Al3Sc (L12, Cu3Au structure type), Σ5 (310)[001] symmetric tilt GB, Ta on Al site, solute swapped for an Al atom 2.5 Å from the plane of the boundary, one per 1.06 nm² of boundary area by r2SCAN (remark: not checked against measurements) → impurity segregation energy with respect to a substitutional lattice site in bulk Al3Sc (negative if bound) -1.01 eV
Mn_Al at the CSL interface between Al3Sc(111) and 3C-SiC(111) with Si termination of the 3C-SiC, 1 solute per 1.16 nm², 4:13 surface unit cell match, twist angle 13.9°, SiC strain 4.1% and 4.1% by PBEsol (remark: not checked against measurements; an idealized interface, with no sites tried inside the SiC) → solute segregation energy to the energetically preferred site from a substitutional site in bulk Al3Sc (negative if bound) -0.26 eV
Co substituting for Sc at the coincidence interface of Al3Sc(111) with two sheets of graphene, substituting on the most open Sc site, one solute atom per 0.87 nm², matched at 3:16 surface cells, rotated by 30°, graphene strained by 1.8% and 1.8% by r²SCAN+rVV10 (remark: not checked against measurements; an idealized interface, with no sites tried inside the graphene) → impurity segregation energy with respect to a substitutional lattice site in bulk Al3Sc (negative if bound) -0.73 eV